Computed values

formula	space group	case	method	remark	result
monoclinic HfO2	P21/c	S on O's site next to Zr on Hf's site, charge +1, spin 1/2, on the O site with 3 Hf at a mean 2.08 Å, about C1 symmetry, nucleus: O with 3 Hf at 2.16 to 2.27 Å and 1 Zr at 2.23 Å, 2.82 Å from the atom with the most spin	hybrid DFT (HSE06)	this charge is never the stable one	smallest-magnitude principal value of the ¹⁷O hyperfine tensor -9.78 MHz; intermediate-magnitude principal value of the ¹⁷O hyperfine tensor -9.83 MHz; ¹⁷O principal hyperfine coupling constant (largest in magnitude) -32.7 MHz; core contribution to the ¹⁷O Fermi contact term 6.22 MHz
α-cristobalite SiO2(101) slab bearing 4.9 single silanols (≡Si-OH) per square nanometer of surface	-	band of the bend of OH bonded to Si (mixed with the Si-O stretch of OH bonded to Si; motion of the slab's own bonds; the lower in wavenumber of 2 such; one mode per cell) at the reacting site before the step Hf-O-H* + ZnEt2 → Hf-O-ZnEt* + C2H6 (earlier: HfCl4 binds at O-H and loses Cl as HCl, then H2O replaces the grafted group's Cl with OH, releasing HCl (three times)), in-plane cell area of 1.6 nm²	r2SCAN+rVV10	-	proportion of the band due to the named motion 44 %
gas-phase reaction Ba(OMe)2 → Ba(OMe) + OMe	-	-	a collision-limit estimate on PBE0-D3(BJ)	not checked against measurements	upper-bound log10 k(p→∞) at 200 °C, with k in s⁻¹ -23.5; upper-bound log10 k(p→∞) at 300 °C, with k in s⁻¹ -16.4; upper-bound log10 k(p→∞) at 400 °C, with k in s⁻¹ -11.5
AlN(10-10), with one NH2 on each top Al and one H on each top N	-	band of the bend of NH bonded to three Al (the 3rd highest in wavenumber of 3 such; 2 modes per cell) at the reacting site after the step N-H* + N-Hf(NH2)3* → (N)2Hf(NH2)2* + NH3 (earlier: HfCl4 binds at N-H and loses Cl as HCl, then NH3 replaces the grafted group's Cl with NH2, releasing HCl (three times)), 0.9 nm² cell	r2SCAN+rVV10	the product may have lower forms	harmonic band position averaged over modes with intensities as weights 928 cm⁻¹